{"formula": "w-BN", "sg": "P63mc", "case": "B_N", "xc": "HSE", "double acceptor level (−/2−) above Ev [eV]": 3.76, "double acceptor level (−/2−) below Ec [eV]": 2.77}
{"formula": "LaInS3", "sg": "Pnma", "case": "Cr on In's site", "xc": "HSE", "transition level (2+/0) above Ev [eV]": 0.68, "transition level (2+/0) below Ec [eV]": 1.11, "acceptor level (0/−) above Ev [eV]": 1.59, "acceptor level (0/−) below Ec [eV]": 0.20}
{"formula": "Bi3In5S12", "sg": "C2/m", "case": "Pr_Bi, site 4i at 0.32 0 0.77", "xc": "HSE", "remark": "4f levels left out", "transition level (2+/0) above Ev [eV]": 0.72, "transition level (2+/0) below Ec [eV]": 1.37}
{"formula": "tetradymite-type Sb2Te2Se", "case": "V_Sb", "xc": "r²SCAN+rVV10 with HSE06 band edges", "acceptor level (0/−) above Ev [eV]": 0.00, "acceptor level (0/−) below Ec [eV]": 0.34, "double acceptor level (−/2−) above Ev [eV]": 0.00, "double acceptor level (−/2−) below Ec [eV]": 0.34, "triple acceptor level (2−/3−) above Ev [eV]": 0.01, "triple acceptor level (2−/3−) below Ec [eV]": 0.34}
{"formula": "CaCuSF", "sg": "P4/nmm", "case": "Mg on Cu's site", "xc": "r²SCAN with HSE06 band edges", "remark": "further charges may be stable", "transition level (+/−) above Ev [eV]": 2.74, "transition level (+/−) below Ec [eV]": 0.15}
{"formula": "baddeleyite (ZrO2)", "case": "(Ga_Zr–Ca_Zr) defect complex", "xc": "PBE0", "remark": "the host may rearrange around Ca_Zr–Ga_Zr(0); the host may rearrange around Ca_Zr–Ga_Zr(-1)", "acceptor level (0/−) above Ev [eV]": 1.12}
{"formula": "Cu2MgSnTe4", "sg": "I-4", "case": "Mg_Sn", "xc": "r²SCAN+rVV10 with HSE06 band edges", "remark": "further charges may be stable", "double acceptor level (−/2−) above Ev [eV]": 0.19, "double acceptor level (−/2−) below Ec [eV]": 0.52}
{"formula": "MgGa2SiAs4", "sg": "I-42m", "case": "interstitial H", "xc": "r²SCAN with HSE06 band edges", "transition level (+/−) above Ev [eV]": 0.88, "transition level (+/−) below Ec [eV]": 0.67}
{"formula": "ordered SrSe0.75S0.25", "sg": "R-3m", "case": "H_i", "xc": "HSE", "transition level (+/−) above Ev [eV]": 1.85, "transition level (+/−) below Ec [eV]": 1.25}
{"formula": "α-Al2O3", "sg": "R-3c", "case": "Si on Al's site next to a vacancy of Al", "xc": "r²SCAN", "remark": "Si_Al–v_Al(-4) may not be converged; Si_Al–v_Al can rearrange into a lower defect", "transition level (2−/4−) above Ev [eV]": 7.25}
{"formula": "CuAu-ordered GaAs0.5P0.5", "case": "Ce_Ga", "xc": "r²SCAN with HSE06 band edges", "donor level (+/0) above Ev [eV]": 0.31, "donor level (+/0) below Ec [eV]": 1.59}
{"formula": "ZnBe3Se4", "sg": "P-43m", "case": "Zn_Se", "xc": "r²SCAN with HSE06 band edges", "double donor level (2+/+) above Ev [eV]": 1.36, "double donor level (2+/+) below Ec [eV]": 2.20, "donor level (+/0) above Ev [eV]": 2.08, "donor level (+/0) below Ec [eV]": 1.48, "acceptor level (0/−) above Ev [eV]": 2.36, "acceptor level (0/−) below Ec [eV]": 1.20}
{"formula": "Cd3ZnTe4", "sg": "P-43m", "case": "interstitial H", "xc": "HSE", "transition level (+/−) above Ev [eV]": 1.20, "transition level (+/−) below Ec [eV]": 0.51}
{"formula": "Ba3SrSb2O9", "sg": "P-1", "case": "V_O, site 2i at 0.05 0.56 0.23", "xc": "r²SCAN with HSE06 band edges", "remark": "further charges may be stable", "transition level (2+/0) above Ev [eV]": 2.84, "transition level (2+/0) below Ec [eV]": 2.28}
{"formula": "Li3P7", "sg": "P212121", "case": "Se_P, site 4a at 0.03 0.93 0.23", "xc": "r²SCAN with HSE06 band edges", "donor level (+/0) above Ev [eV]": 1.46, "donor level (+/0) below Ec [eV]": 1.08, "acceptor level (0/−) above Ev [eV]": 1.50, "acceptor level (0/−) below Ec [eV]": 1.04}
{"formula": "α-quartz SiO2", "case": "(Zr_Si–Zr_Si) defect complex", "xc": "HSE", "donor level (+/0) above Ev [eV]": 0.72, "donor level (+/0) below Ec [eV]": 7.06, "acceptor level (0/−) above Ev [eV]": 6.97, "acceptor level (0/−) below Ec [eV]": 0.82}